DFT results

I4<sub>1</sub>/a CaWO<sub>4</sub>(001) on a P-4m2 Si<sub>3</sub>Ge(112) [diamond structure (110)] substrate / r2SCAN+rVV10 with HSE06 band edges / valence-band edge of CaWO<sub>4</sub> above that of Si<sub>3</sub>Ge: -4.70 eV / conduction-band edge of CaWO<sub>4</sub> above that of Si<sub>3</sub>Ge: 0.06 eV